DFT results

Mg3Zn3S2Te4 in Cm by DD-RSH-CAM => theoretical band gap Eg 2.70 eV
ScV3B8 in P6/mmm by PBEsol => electron-phonon resistivity at 300 K 11.6 μΩ·cm
OsSi2 (osmium disilicide) in No. 225 by r2SCAN => DOS near EF (about ±0.2 eV) 0.620 states/eV per atom, average vF 6.869 10⁵ m/s
ordered Si0.5Ge0.5 in No. 44 by GFN1-xTB (tight binding) => atomic volume 23.1 A^3/atom
Ag2CdVS2Te2 in No. 42 by PET-OMat-S (machine-learned potential) (remark: without LO-TO splitting) => highest Γ-point phonon frequency 388 cm⁻¹
LaIBr2 in Cmc21, +1% uniaxial strain along [100] by CHGNet 0.3.0+D3(BJ) (machine-learned potential) (remark: doubtful: it relaxed to a cell whose proportions differ from the given one's by over 8%) => atomic volume 32.4 A^3/atom
ordered Ba0.25Ca0.75Ge2 in No. 155 by LDA => atomic volume 23.6 A^3/atom
YAu2Mg2 in I4/mmm by MS-B86bl => formation enthalpy -0.69 eV per atom
ordered AlP0.5Sb0.5 in No. 26 by PBEsol => lowest zone-center optical phonon frequency (negative if imaginary) 49.87 cm⁻¹, average κL at 300 K 24.15 W/m·K, direction-averaged lattice contribution to the thermal conductivity at 300 K with every element isotopically pure 24.46 W/m·K
Ca6S5Se in C2/m, at 4 GPa by HISS => theoretical lowest direct bandgap 4.342 eV
W2MoAl in No. 131 by EAM (force field) => Voigt–Reuss–Hill shear modulus 115.9 GPa, E_Hill 304.4 GPa, c11 488.9 GPa, c12 171.6 GPa, c13 166.6 GPa, c33 453.6 GPa
CsRb2ScP2O8 in P-3m1 by HSE06 => lowest zone-center optical phonon frequency (negative if imaginary) 45.93 cm⁻¹
Sr4HfGe3O12 in No. 2, at the lattice parameters of Ca4HfGe3O12 by HSE06 => theoretical lowest direct bandgap 4.823 eV
MnCo4Al2In in Pmmm by HSE06 => magnetic moment per atom 1.20 μB/atom
Ca3Ga2O6 in No. 139 by r2SCAN+D3(BJ)-ATM => lowest zone-center optical phonon frequency (negative if imaginary) 92.22 cm⁻¹, ⟨ε∞⟩ 3.714, n_avg (long-wavelength limit, mean over directions) 1.927, refractive index difference ne − no -0.044
ordered CaAuAs0.5P0.5 in No. 156, [0001], [11-20] shear strain component = +5.4% by PET-MAD-S 1.6 (machine-learned potential) (remark: without LO-TO splitting) => highest Γ-point phonon frequency 221 cm⁻¹